Calculated properties

crystal; space group; theory; imaginary part of the interband dielectric function at 3 eV; imaginary part of the interband dielectric function at 5 eV
copper titanium antimonide Cu2TiSb; P4/mmm, no. 123; DFT-r2SCAN; 16; 11